compound & symmetry & theory & theoretical VBM–CBM gap [eV] \\
\hline
MgSn5O6 & P4mm & HSE06@PBE & 0.94 \\